compound	system	method	remark	result
gaseous Cu(allyl)⁺	doublet, cation of: (allyl)copper	ωB97X-D3(BJ)	-	zero-point energy 1.862 eV
gaseous CuCl(vtms)⁻	doublet, anion of: chloro(vinyltrimethylsilane)copper	ωB97X-D3(BJ)	-	zero-point energy 4.176 eV
gaseous MoOCl2⁺	doublet, cation of: dichlorooxomolybdenum	ωB97X-D3(BJ)	-	zero-point energy 0.167 eV
gaseous SF4Br⁻	singlet, anion of: bromotetrafluorosulfur	ωB97X-D3(BJ)	-	zero-point energy 0.318 eV; lowest harmonic wavenumber 104 cm-1; highest harmonic wavenumber 839 cm-1
gaseous InMe2(OCH2CF3)⁺	doublet, cation of: dimethyl(2,2,2-trifluoroethoxo)indium	ωB97X-D3(BJ)	-	zero-point energy 3.188 eV
gaseous PF2Br⁺	doublet, cation of: bromodifluorophosphine	ωB97X-D3(BJ)	-	zero-point energy 0.211 eV
gaseous YMe3	name: trimethylyttrium	ωB97X-D3(BJ)	-	zero-point energy 2.702 eV
gaseous Zn(NEt2)⁺	triplet, cation of: (diethylamido)zinc	ωB97X-D3(BJ)	the ion is at best metastable	zero-point energy 3.730 eV
gaseous WOCl4⁻	doublet, anion of: tetrachlorooxotungsten	ωB97X-D3(BJ)	-	zero-point energy 0.226 eV; lowest harmonic wavenumber 42 cm-1; highest harmonic wavenumber 1083 cm-1
gaseous RhBr(CO)2⁻	doublet, anion of: bromodicarbonylrhodium	ωB97X-D3(BJ)	-	zero-point energy 0.428 eV; lowest harmonic wavenumber 18 cm-1; highest harmonic wavenumber 2036 cm-1
gaseous CoO	name: cobalt monoxide	ωB97X-D3(BJ)	-	zero-point energy 0.058 eV; harmonic wavenumber 937 cm-1
gaseous SiCl3(dmae)	name: trichloro(2-dimethylaminoethoxy)silane	ωB97X-D3(BJ)	-	zero-point energy 4.153 eV